{"compound": "Ir2Cu2Pt intermetallic", "space_group": "C2/m", "method": "PBEsol", "remark": "doubtful: it relaxed to a cell whose proportions differ from the given one's by over 8%", "V/N [Å^3/atom]": 13.4}
{"compound": "MgPd3Cu2 intermetallic", "space_group": "P-3m1", "method": "r2SCAN", "DOS within ~0.2 eV of EF [states/eV per atom]": 0.208}
{"compound": "Ir7Zn intermetallic", "space_group": "Fm-3m", "method": "SCAN", "remark": "doubtful", "DOS within ~0.2 eV of EF [states/eV per atom]": 0.696}
{"compound": "Sr2MgGa7", "space_group": "C222", "method": "PBEsol", "E_form [eV/atom]": -0.43}
{"compound": "AgCu2Pt intermetallic", "space_group": "P-6m2", "method": "HSE06", "remark": "doubtful: it includes the strain energy of another functional's geometry", "E_form [eV/atom]": -0.05}
{"compound": "La2S2Se", "space_group": "Immm", "method": "PBEsol", "direction-averaged optical dielectric constant": 5.900, "isotropically averaged refractive index n(λ → ∞)": 2.429}
{"compound": "Ca2AuAl7 intermetallic", "space_group": "P4mm", "method": "PBEsol", "V/N [Å^3/atom]": 20.2}
{"compound": "ilmenite-type MgSnO3", "method": "PBEsol", "bulk elastic modulus [GPa]": 152}
{"compound": "ordered Rb2Te0.5Se0.5", "space_group": "P4/mmm", "method": "r2SCAN+D4", "calculated minimum direct energy gap [eV]": 2.225}
{"compound": "Cu3TaSe2STe", "space_group": "Cm", "method": "r2SCAN+D3(BJ)", "remark": "doubtful: it includes the strain energy of another functional's geometry", "enthalpy of mixing ΔH_mix from the R3m end members Cu3TaS3Te and Cu3TaSe3Te [meV per atom]": -0.520}
{"compound": "FrPtCl6 (francium platinum chloride)", "space_group": "R-3m", "method": "r2SCAN", "elastic modulus C33 [GPa]": 26.89, "elastic modulus C44 [GPa]": 2.50, "maximum zone-centre vibrational frequency of the computational cell [cm-1]": 344.9, "isotropic Poisson ratio (VRH)": 0.388, "longitudinal acoustic velocity (polycrystalline average) [km/s]": 1.984, "speed of sound (shear waves, polycrystal) [km/s]": 0.848}
{"compound": "HfSn2S6 (hafnium tin sulfide)", "space_group": "P-31m", "method": "r2SCAN+D3(BJ)", "mass density [g/cm³]": 4.850, "average distance from each atom to its closest neighbor [Å]": 2.566, "cell length a [Å]": 6.343, "length of lattice vector c [Å]": 5.977, "average Sn-site bond length (6 nearest neighbors) [Å]": 2.565}